Calculated properties

At the DFT-r2SCAN level, Sb on C's site in C (space group Fd-3m) (neutral, 1 unpaired electron) (remark: rough, as its electronic state depends on the k-points) shows an antimony–carbon distance for the 3 closest carbon neighbors of 1.88 Å and a separation between antimony and its 4th closest neighboring carbon atom of 1.90 Å.